| Crystal | Symmetry | Theory | Result |
|---|---|---|---|
| MnZn₂Ga | #123 | r²SCAN | normalized volume derivative of the magnetic moment, (V/M)(dM/dV) 0.96; bulk modulus of elasticity 89.7 GPa |
| Ti3NiZn2 | P4/mmm | r²SCAN | 450 nm reflectance 47 %; 550 nm reflectance 49 %; 633 nm reflectance 53 %; 650 nm reflectance 53 % |
| CsAgPuSeS2 | P21/m | r2SCAN+rVV10 | formation energy -1.38 eV atom⁻¹ |
| Ta₂VB₂ | #127 | r²SCAN | calculated band-gap energy (incl. SOC) 0.00 eV |